Q: What does r2SCAN+rVV10 on rescaled r2SCAN geometries give for boron trapped by the nitrogen vacancy in tantalum(III) nitride (space group P-6m2) (B next to 6 Ta, including the vacancy's formation, B taken from B2H6 with release of H2, removed N referred to the pure element) (remark: not checked against measurements)?
A: The solution energy (without zero-point energy) is 3.20 eV and the solution energy (with zero-point energy from r2SCAN) is 2.89 eV.

Q: What does r2SCAN+rVV10 give for one He atom in glassy SiO2 (at one cell's lowest site, centred 3.05 Å from the nearest atom of the undisturbed glass, closest contact He to O 3.05 Å) (remark: not checked against measurements; a learned potential made the glass)?
A: The solution energy (from the free gas, negative if bound) is -0.04 eV and the zero-point correction to the solution energy is 0.01 eV.

Q: What does PBEsol on r2SCAN geometries give for W on Rh's site in Rh (space group Fm-3m) (remark: not checked against measurements)?
A: The solution energy (against bulk W) is -1.10 eV.

Task: estimate the r²SCAN result for tantalum replacing aluminum in titanium trialuminide (space group I4/mmm) (the lowest of the inequivalent sites) (remark: not checked against measurements).
Answer: solution energy (against bulk Ta and bulk Al) 0.66 eV